SrAg3Ga2 (P-1), neutral carbon interstitial (C(i)), calculated in a cell of 24 atoms
functional: hybrid DFT (HSE06)
density of states within about 0.4 eV of the Fermi energy: 0.349 states/eV per atom

TiPo (P63/mmc), substitutional antimony impurity at the polonium site (SbPo), 1 in every 18 substituted
functional: DFT (r2SCAN)
remark: doubtful: the cells may differ in a second way, such as a distortion that only some of them made, so their differences needn't come from the stated change
density of states within about 0.4 eV of the Fermi energy: 1.021 states/eV per atom

CaLa2Cu3 (P4/mmm), substitutional hafnium impurity at the lanthanum site (HfLa), 1 in every 8 substituted
functional: rMS-RPBEl
density of states within about 0.4 eV of the Fermi energy: 0.782 states/eV per atom

ordered PtSe1.2Te0.8 (P-3m1), substitutional indium impurity at the platinum site (InPt) (next to 3 Se and 3 Te), 1 in every 20 substituted
functional: TM
density of states within about 0.4 eV of the Fermi energy: 0.317 states/eV per atom

Zr4GaSi (I422), substitutional indium impurity at the gallium site (InGa), 1 in every 4 substituted
functional: DFT (LDA)
density of states within about 0.4 eV of the Fermi energy: 0.873 states/eV per atom

Ba2Zn3In4Ga (C222), Ge substituting for In (site 2 of 3), 1 in 12
functional: DFT (LDA)
density of states within about 0.4 eV of the Fermi energy: 0.374 states/eV per atom

HfPdSn (P63mc), neutral palladium vacancy defect (VPd), calculated in a cell of 36 atoms
functional: r2SCAN+SOC
density of states within about 0.4 eV of the Fermi energy: 0.234 states/eV per atom

Ta2NbMoSe8 (Imm2), neutral tantalum vacancy defect (VTa), calculated in a cell of 24 atoms
functional: DFT (r2SCAN)
density of states within about 0.4 eV of the Fermi energy: 0.463 states/eV per atom

Ca4Pt2Pd (R-3m)
functional: SOGGA11
density of states within about 0.4 eV of the Fermi energy: 0.355 states/eV per atom

Zr5Al3N (P63/mcm)
functional: DFT (LDA)
density of states within about 0.4 eV of the Fermi energy: 0.729 states/eV per atom

Cu2GaAl3 (P-4m2), neutral Al vacancy (site 3 of 3), 48-atom cell
functional: DFT-PBEsol
density of states within about 0.4 eV of the Fermi energy: 0.337 states/eV per atom

Hf2TaS4Te2 (P3m1), substitutional selenium impurity at the tellurium site (SeTe) (next to 3 Ta), 1 in every 8 substituted
functional: rVV10
density of states within about 0.4 eV of the Fermi energy: 0.385 states/eV per atom

CrPt12Sn3 (P4/mmm), Co substituting for Pt (site 2 of 5), 1 in 24
functional: DFT (r2SCAN)
density of states within about 0.4 eV of the Fermi energy: 0.628 states/eV per atom
spin polarization P close to the Fermi level: 27.67 %
net spin magnetisation per cell: 8.651 μB
max. atomic spin moment m_s: 3.330 μB

BaFeAl3 (Pm-3m), neutral Al-on-Fe antisite, 35-atom cell
functional: DFT-PBEsol
density of states within about 0.4 eV of the Fermi energy: 0.338 states/eV per atom

Zn2Ga (I4/mmm), neutral N interstitial, 27-atom cell
functional: DFT (LDA)
density of states within about 0.4 eV of the Fermi energy: 0.271 states/eV per atom

Ti2Si (I4/mcm), C substituting for Si, 1 in 8
functional: BEEF-vdW
density of states within about 0.4 eV of the Fermi energy: 0.703 states/eV per atom